First-principles data

formula & system & theory & remark & d$_{33}$ [pm/V] & d$_{31}$ [pm/V] & d$_{15}$ [pm/V] & d$_{33}$,f of a substrate-clamped film along the c axis [pm/V] \\
\hline
wurtzite ZnO with Be on 4.17% of the cation sites & stress-free, one quasi-random Zn46Be2O48 cell, single domain & HSE & the same calculation in r2SCAN+rVV10 missed its lab check & 9.3 & -4.6 & -9.6 & 5.07 \\